| Crystal | Symmetry | Functional | Remark | K_0 [GPa] | observed |
|---|---|---|---|---|---|
| AgCuCs2O2 | Fmmm | DFT (r2SCAN) | - | 26 | - |
| Cu3Pt2 | P4/mmm | EAM (force field) | doubtful: it relaxed to a cell whose proportions differ from the given one's by over 8% | 164 | - |
| AlIn4CuSe8 | P-42m | PET-MAD-S 1.6 (machine-learned potential) | - | 33 | - |
| CaScTiPt2 | I-4m2 | DFT (PBEsol) | - | 108 | - |
| InMoHf2 | P4/mmm | PET-OMAD-S (machine-learned potential) | - | 119 | - |
| CuGeP2 | I-42d | PET-OMAD-S (machine-learned potential) | - | 91 | - |
| Ag6LaSr2 | P6/mmm | DFT (PBEsol) | - | 51 | - |
| Pd3Ti3Si2Ge | P-6 | PET-MAD-S 1.6 (machine-learned potential) | - | 164 | - |
| double perovskite TiNiLa2O6 | - | MACE-MPA-0+D3(BJ) (machine-learned potential) | - | 174 | - |
| ZrYN2 | R-3m | DFT (PBEsol) | - | 220 | - |
| wurtzite CdTe | P63mc | PET-OMAD-S (machine-learned potential) | - | 40 | CdTe (zincblende, F-43m): bulk modulus = 42.4 GPa |
| Ti2Zr2Si3GeTe4 | Fmm2 | DFT (PBEsol) | - | 80 | - |
| Rh2Sn3 | P63/mmc | DFT (PBEsol) | - | 128 | - |
| Au3Cu9Pd2 | I4/mmm | SevenNet-l3i5 (machine-learned potential) | - | 124 | - |
| AuCo2V2 | P4/mbm | MACE-MPA-0 (machine-learned potential) | - | 176 | - |
| In2Rh3Ti | Cmmm | MACE-MPA-0 (machine-learned potential) | - | 142 | - |